PdTeS (Pca21) was studied in LDA, where its computed band gap equals 0.00 eV. Within PBEsol, Mo(Nb) in NbHfC2 (R-3m) (substituted fraction x = 1/7) is found to have a substitution energy of 1.30 eV. Within HSE06@PBE, an ultrathin sheet of Sb2SSeTe (R3m) (3-layer) (remark: doubtful) is found to have an ionization energy of 4.91 eV. The (110) surface of rock-salt TaC (Fm-3m) (6.3 Å film) was studied in PBEsol, where its work function equals 4.27 eV. When TaC (Fm-3m) is measured, the work function is 3.8 eV.